Simulation summary

Task: estimate the vdW-DF-cx result for PbHgS2 (Amm2).
Answer: ΔHf -0.54 eV atom⁻¹

Task: estimate the GGA-PBEsol result for AgLi3 (P6_3/mmc).
Answer: V/N 16.4 Å3/atom

Q: What does revPBE give for MgTiN2 (P6_3/mmc) (remark: doubtful)?
A: The near-Fermi-level density of states (DOS, window half-width ≈ 0.2 eV) is 0.091 states/eV per atom.

Q: What does PBE+U give for K2ZnMn2O6 (C222_1)?
A: The lattice parameter a is 6.463 Å, the lattice parameter b is 9.827 Å and the lattice parameter c is 11.52 Å.

Task: estimate the GGA-PBE result for ZrSiC2 (R3m) (+4.5% (0001) biaxial strain).
Answer: V/N 14.3 Å3/atom

Q: What does r²SCAN give for Al4SiO8 (C2/m) (under 1.5 GPa)?
A: The V/N is 9.4 Å3/atom.

Task: estimate the GFN1-xTB (tight binding) result for Pb4Se3Te (C2/m).
Answer: V/N 26.9 Å3/atom

Q: What does SevenNet-0 (machine-learned potential) give for HfRuSe4 (P4/mmm)?
A: The ΔHf is -0.54 eV atom⁻¹.

Q: What does GGA-PBE give for TiMo3Co8 (P-4m2)?
A: The near-Fermi-level density of states (DOS, window half-width ≈ 0.4 eV) is 1.593 states/eV per atom, the degree of spin polarisation around EF is -12.63 % and the maximum spin magnetic moment on a single atom is 0.561 Bohr magnetons.

Q: What does r²SCAN give for orthorhombic La2Ti2O7 (Cmc2_1) ([010], [100] shear strain component = +1.2%)?
A: The calculated minimum direct band gap is 3.408 eV.
As measured, unstrained La2Ti2O7 (monoclinic perovskite, P21) has a band gap of 3.8 eV.

Q: What does GGA-PBE give for IrVO3 (R3c) (remark: not the ground state)?
A: The V/N is 10.7 Å3/atom.

Task: estimate the rSCAN result for Fe3Co2Ni (P-3m1).
Answer: V/N 11.4 Å3/atom